[GGA-PBE] ZrMo₂Nb₂N₅ (space group Imm2, no. 44): density = 8.230 g/cm³, mean distance to the nearest neighbour = 2.164 Å, lattice constant a = 3.059 Å, lattice constant b = 4.367 Å, lattice constant c = 16.28 Å, mean distance from the Mo site to its 6 nearest neighbours = 2.225 Å